Simulation summary

Task: estimate the r2SCAN+rVV10 result for monoclinic In3S6Sn (P21/m).
Answer: electrons per atom (filled shells, S 3p) 4.6 and band centre from the Fermi level (filled shells, S 3p) -2.80 eV

Task: estimate the r2SCAN result for trigonal N2O12Ra3Si6 (P-3).
Answer: electrons per atom (filled shells, Si 3p) 1.0, band centre from the valence band top (filled shells, Si 3p) -4.72 eV, electrons per atom (filled shells, O 2p) 5.2, band centre from the valence band top (filled shells, O 2p) -2.69 eV, electrons per atom (filled shells, N 2p) 4.7 and band centre from the valence band top (filled shells, N 2p) -3.24 eV

Task: estimate the r2SCAN result for tetragonal Nb2PtTi5 (I4/mmm).
Answer: electrons per atom (filled shells, Ti 3d) 2.9, band centre from the Fermi level (filled shells, Ti 3d) -1.30 eV, electrons per atom (filled shells, Nb 4d) 4.6, band centre from the Fermi level (filled shells, Nb 4d) -1.48 eV, electrons per atom (filled shells, Pt 5d) 8.8 and band centre from the Fermi level (filled shells, Pt 5d) -4.08 eV

Task: estimate the r2SCAN result for tetragonal Al19AuLa5 (I4mm).
Answer: electrons per atom (filled shells, La 5d) 2.3, band centre from the Fermi level (filled shells, La 5d) -2.47 eV, electrons per atom (filled shells, La 4f) 0.2, band centre from the Fermi level (filled shells, La 4f) -1.43 eV, electrons per atom (filled shells, Au 5d) 9.5 and band centre from the Fermi level (filled shells, Au 5d) -5.94 eV